Calculations on (Ge_Ga + H) near the a-SiO2/a-InGaZnO4 interface (model 2) (in the amorphous InGaZnO4, 4.1 Å away from interface 1) with r2SCAN meta-GGA (remark: one site in one model; this method missed its lab check) yield a O-H bond length (charge state +2) of 0.986 Å, a harmonic O-H stretch wavenumber (charge state +2) of 3355 cm-1, an anharmonic O-H stretch wavenumber (charge state +2) of 3063 cm-1, a harmonic O-D stretch wavenumber (charge state +2) of 2442 cm-1 and an anharmonic O-D stretch wavenumber (charge state +2) of 2290 cm-1.

With r2SCAN meta-GGA, we obtain for oxygen vacancy with incorporated hydrogen near the interface between amorphous HfO2 and the amorphous InGaZn4O7 beneath it (in the amorphous InGaZn4O7, 6.7 Å away from interface 1) (remark: one site in one model; the passivant doesn't stay bonded at the defect; its depth differs with its charge; this method missed its lab check) a O-H bond length (charge state +3) of 0.978 Å, a harmonic O-H stretch wavenumber (charge state +3) of 3514 cm-1, an anharmonic O-H stretch wavenumber (charge state +3) of 3288 cm-1, a harmonic O-D stretch wavenumber (charge state +3) of 2558 cm-1 and an anharmonic O-D stretch wavenumber (charge state +3) of 2439 cm-1.

Calculations on a C dangling bond (backed by three C, a C on a Si site of the top layer) with added OH near the interface of SiO2 on the polar faces of 4H-SiC (model 4) (interface 1 (SiO2 on the silicon face, (0001), of 4H-SiC), 1.1 Å into the 4H-SiC) with r2SCAN meta-GGA (remark: one site in one model; this method missed its lab check) yield a O-H bond length (charge state 0) of 0.967 Å, a harmonic O-H stretch wavenumber (charge state 0) of 3698 cm-1, an anharmonic O-H stretch wavenumber (charge state 0) of 3509 cm-1, a harmonic O-D stretch wavenumber (charge state 0) of 2692 cm-1 and an anharmonic O-D stretch wavenumber (charge state 0) of 2591 cm-1.

Calculations on a Zn vacancy with added 2 H near the interface of amorphous Al2O3 on amorphous InGaZn4O7 (in the amorphous InGaZn4O7, 2.4 Å away from interface 1) with r2SCAN meta-GGA (remark: one site in one model; this method missed its lab check) yield a O-H bond length (charge state 0) of 0.976 Å, a harmonic O-H stretch wavenumber (charge state 0) of 3498 cm-1, an anharmonic O-H stretch wavenumber (charge state 0) of 3250 cm-1, a harmonic O-D stretch wavenumber (charge state 0) of 2547 cm-1 and an anharmonic O-D stretch wavenumber (charge state 0) of 2416 cm-1.

Calculations on oxygen vacancy with incorporated hydrogen near the interface between amorphous HfO2 and the amorphous InGa3Zn2O8 beneath it (in the amorphous InGa3Zn2O8, 1.4 Å away from interface 1) with r2SCAN meta-GGA (remark: one site in one model; the passivant doesn't stay bonded at the defect; its depth differs with its charge; this method missed its lab check) yield a O-H bond length (charge state +3) of 0.991 Å, a harmonic O-H stretch wavenumber (charge state +3) of 3215 cm-1, an anharmonic O-H stretch wavenumber (charge state +3) of 2874 cm-1, a harmonic O-D stretch wavenumber (charge state +3) of 2340 cm-1 and an anharmonic O-D stretch wavenumber (charge state +3) of 2163 cm-1.

Calculations on an O vacancy with added 2 H near the interface of amorphous HfO2 on amorphous InGaZnO4 (2.4 Å into the amorphous InGaZnO4 from interface 1) with r2SCAN meta-GGA (remark: one site in one model; the passivant doesn't stay bonded at the defect; this method missed its lab check) yield a O-H bond length (charge state +4) of 0.990 Å, a harmonic O-H stretch wavenumber (charge state +4) of 3282 cm-1, an anharmonic O-H stretch wavenumber (charge state +4) of 2983 cm-1, a harmonic O-D stretch wavenumber (charge state +4) of 2389 cm-1 and an anharmonic O-D stretch wavenumber (charge state +4) of 2233 cm-1.

Calculations on oxygen vacancy with incorporated hydrogen near the interface between amorphous Al2O3 and the amorphous In3GaZn2O8 beneath it (in the amorphous In3GaZn2O8, 1.3 Å away from interface 1) with r2SCAN meta-GGA (remark: one site in one model; the passivant doesn't stay bonded at the defect; this method missed its lab check) yield a O-H bond length (charge state +3) of 1.010 Å, a harmonic O-H stretch wavenumber (charge state +3) of 2837 cm-1, an anharmonic O-H stretch wavenumber (charge state +3) of 2338 cm-1, a harmonic O-D stretch wavenumber (charge state +3) of 2065 cm-1 and an anharmonic O-D stretch wavenumber (charge state +3) of 1811 cm-1.

With r²SCAN+rVV10, we obtain for the H-decorated O dangling bond at an Hf–O–Hf site near the interface of monolayer WSe2 capped with amorphous HfO2 (in the amorphous HfO2, 1.5 Å away from interface 1) (remark: one site in one model; this method missed its lab check) a O-H bond length (charge state 0) of 0.969 Å, a harmonic O-H stretch wavenumber (charge state 0) of 3609 cm-1, an anharmonic O-H stretch wavenumber (charge state 0) of 3370 cm-1, a harmonic O-D stretch wavenumber (charge state 0) of 2628 cm-1 and an anharmonic O-D stretch wavenumber (charge state 0) of 2501 cm-1.